According to r²SCAN+rVV10, a random alloy of InSb0.933N0.067 (F-43m) has an atomic volume of 33 Å³/atom.